First-principles data

Within transition-state theory on ωB97M-V//r2SCAN+rVV10, the ligand transfer Cl* + CF3COOH → CF3COO* + HCl, which hands CF3COO to a top Hf atom (originally bonded to 4 O and 3 Cl) on chlorinated m-HfO$_{2}$(-111) with 9.2 Cl/nm² (1.31 nm² slab cell) (remark: r2SCAN+rVV10 missed its lab check on barriers; a lower path may exist; includes the strain of a crowded layer) is found to have a log10 of the rate of passing over the activation barrier in s⁻¹ per available site, gas reactant at 1 Torr, 150 °C of -12.3, a log10 of the rate of passing over the activation barrier in s⁻¹ per available site, gas reactant at 1 Torr, 250 °C of -9.9, a log10 of the rate of passing over the activation barrier in s⁻¹ per available site, gas reactant at 1 Torr, 350 °C of -8.3, a lg(k/s⁻¹) at 150 °C, reactant already adsorbed of -6.3, a lg(k/s⁻¹) at 250 °C, reactant already adsorbed of -2.9 and a lg(k/s⁻¹) at 350 °C, reactant already adsorbed of -0.6.

the reaction of H$_{3}$PO$_{4}$ with Ti(OH)F$_{2}$–OTi(OH)$_{3}$ (model compound for TiO$_{2}$) that cleaves the Ti–O linkage in aqueous solution (extra explicit waters: 3, etchant: 1 M, path: new group binds to the metal first) was studied in ωB97M-V/C-PCM//B3LYP-D4 (remark: this method missed its lab check; includes the metal's uptake of water; the metal may hold too few waters; forms with a further bridge, which can be much lower, were left out), where its Gibbs free energy of the third intermediate (bond intact, new non-water ligand on the metal) relative to the separated reactants at 25 °C equals -56.7 kJ mol⁻¹, its ΔG(TS4) vs. separated reactants (Ti–O cleavage, 25 °C) equals -14.2 kJ mol⁻¹ and its G$_{rel}$ of the product complex (25 °C, reference: infinitely separated reactants) equals -39.5 kJ mol⁻¹.